First-principles data

NiSn [P63/mmc]
functional: r2SCAN
mean Ni Bader volume: 14.1 Å³
mean Sn Bader volume: 19.9 Å³

Sc4GeAsSe2 [P2/m]
functional: r2SCAN
mean Sc Bader volume: 11.3 Å³
mean Ge Bader volume: 30.2 Å³
mean As Bader volume: 30.0 Å³
mean Se Bader volume: 30.0 Å³

SrZrGeO5 [C2/c]
functional: r2SCAN
mean Sr Bader volume: 17.1 Å³
mean Zr Bader volume: 10.0 Å³
mean Ge Bader volume: 8.0 Å³
mean O Bader volume: 15.6 Å³

WNi12Ge3 [P4/mmm]
functional: r2SCAN
mean W Bader volume: 13.1 Å³
mean Ni Bader volume: 10.7 Å³
mean Ge Bader volume: 12.6 Å³

La4IrTeSe2 [P2/m]
functional: r²SCAN+rVV10
mean La Bader volume: 23.3 Å³
mean Ir Bader volume: 35.8 Å³
mean Te Bader volume: 39.3 Å³
mean Se Bader volume: 34.6 Å³

FeSi2 [Cmce]
functional: r2SCAN
mean Fe Bader volume: 12.0 Å³
mean Si Bader volume: 12.3 Å³

Cs3AgF6 [I4/mmm]
functional: r2SCAN
mean Cs Bader volume: 36.2 Å³
mean Ag Bader volume: 14.0 Å³
mean F Bader volume: 16.3 Å³

HgIn4Br4 [C2/m]
functional: r²SCAN+rVV10
mean Hg Bader volume: 36.6 Å³
mean In Bader volume: 28.7 Å³
mean Br Bader volume: 37.8 Å³

C12H14Cl2N2OS [P-1]
functional: r²SCAN+rVV10
mean C Bader volume: 9.2 Å³
mean H Bader volume: 6.2 Å³
mean O Bader volume: 17.4 Å³
mean N Bader volume: 13.8 Å³
mean S Bader volume: 30.3 Å³
mean Cl Bader volume: 30.2 Å³

La3Ir2Cu2Si4 [Immm]
functional: r2SCAN
mean La Bader volume: 21.3 Å³
mean Ir Bader volume: 21.5 Å³
mean Cu Bader volume: 18.1 Å³
mean Si Bader volume: 17.6 Å³

Zr9Nb4O3 [P63/mmc]
functional: r2SCAN
mean Zr Bader volume: 18.5 Å³
mean Nb Bader volume: 22.0 Å³
mean O Bader volume: 10.9 Å³

Sc2PdPt3Si4 [P-4m2]
functional: r2SCAN
mean Sc Bader volume: 11.6 Å³
mean Pd Bader volume: 17.9 Å³
mean Pt Bader volume: 25.3 Å³
mean Si Bader volume: 11.4 Å³

SrPdCuSb2 [I-4m2]
functional: r2SCAN
mean Sr Bader volume: 19.9 Å³
mean Pd Bader volume: 22.3 Å³
mean Cu Bader volume: 16.4 Å³
mean Sb Bader volume: 28.9 Å³

Ba4AgSn3O12 [Im-3m]
functional: r2SCAN
mean Ag Bader volume: 11.5 Å³
mean Ba Bader volume: 21.8 Å³
mean Sn Bader volume: 9.5 Å³
mean O Bader volume: 13.0 Å³

Ba2GaSiP [P21/m]
functional: r²SCAN+rVV10
mean Ba Bader volume: 30.3 Å³
mean Ga Bader volume: 22.9 Å³
mean Si Bader volume: 40.9 Å³
mean P Bader volume: 33.9 Å³

Fe3Zn5 [Cmmm]
functional: r2SCAN
mean Fe Bader volume: 12.6 Å³
mean Zn Bader volume: 13.0 Å³

Ba3Dy4O9 [R32]
functional: r2SCAN
mean Ba Bader volume: 25.5 Å³
mean Dy Bader volume: 13.8 Å³
mean O Bader volume: 15.6 Å³

Cs2PtCl4F2 [I4/mmm]
functional: r²SCAN+rVV10
mean Cs Bader volume: 36.1 Å³
mean Pt Bader volume: 13.4 Å³
mean Cl Bader volume: 28.8 Å³
mean F Bader volume: 17.4 Å³

FrCoPO4 [Pna21]
functional: r²SCAN+U
mean Fr Bader volume: 40.1 Å³
mean Co Bader volume: 11.6 Å³
mean P Bader volume: 2.8 Å³
mean O Bader volume: 16.7 Å³

Y2Pt3ZnAl4 [P-4m2]
functional: r2SCAN
mean Y Bader volume: 15.7 Å³
mean Pt Bader volume: 33.8 Å³
mean Zn Bader volume: 18.9 Å³
mean Al Bader volume: 7.9 Å³

agricolaite (K4UO2(CO3)3)
functional: r2SCAN
mean K Bader volume: 19.5 Å³
mean U Bader volume: 14.2 Å³
mean C Bader volume: 3.4 Å³
mean O Bader volume: 16.4 Å³

YCu3Co4O12 [Im-3]
functional: r²SCAN+U
mean Y Bader volume: 11.1 Å³
mean Cu Bader volume: 8.4 Å³
mean Co Bader volume: 6.9 Å³
mean O Bader volume: 9.5 Å³

Li2AgCuS2 [Ibam]
functional: r2SCAN
mean Li Bader volume: 3.5 Å³
mean Ag Bader volume: 20.1 Å³
mean Cu Bader volume: 17.0 Å³
mean S Bader volume: 28.7 Å³

YbHfO3 [Pnma]
functional: r2SCAN
mean Yb Bader volume: 14.0 Å³
mean Hf Bader volume: 10.0 Å³
mean O Bader volume: 13.2 Å³

VPd6Au3 [P21/m]
functional: r2SCAN
mean V Bader volume: 10.0 Å³
mean Pd Bader volume: 15.6 Å³
mean Au Bader volume: 17.4 Å³

Ta2PtAl [Immm]
functional: r2SCAN
mean Ta Bader volume: 15.7 Å³
mean Pt Bader volume: 24.3 Å³
mean Al Bader volume: 8.9 Å³

FrLiTe [P4/nmm]
functional: r²SCAN+rVV10
mean Fr Bader volume: 45.0 Å³
mean Li Bader volume: 4.3 Å³
mean Te Bader volume: 57.5 Å³

FePd12Ga3 [P4/mmm]
functional: r2SCAN
mean Fe Bader volume: 10.7 Å³
mean Pd Bader volume: 15.6 Å³
mean Ga Bader volume: 12.0 Å³

CaP3 [C2/m]
functional: r2SCAN
mean Ca Bader volume: 13.9 Å³
mean P Bader volume: 22.4 Å³

Ac2CdN2Br2 [C2/m]
functional: r²SCAN+rVV10
mean Cd Bader volume: 21.1 Å³
mean Ac Bader volume: 25.1 Å³
mean N Bader volume: 16.9 Å³
mean Br Bader volume: 35.2 Å³

C13H13F3N2O4S [P-1]
functional: r²SCAN+rVV10
mean C Bader volume: 9.4 Å³
mean H Bader volume: 5.9 Å³
mean O Bader volume: 17.8 Å³
mean N Bader volume: 10.8 Å³
mean S Bader volume: 4.7 Å³
mean F Bader volume: 14.5 Å³

BaSrSi2 [Amm2]
functional: r2SCAN
mean Ba Bader volume: 30.1 Å³
mean Sr Bader volume: 22.3 Å³
mean Si Bader volume: 33.4 Å³